- Hf2V2Si3 in P21/c, (20-1) surface: r2SCAN surface energy γ 2.44 J/m²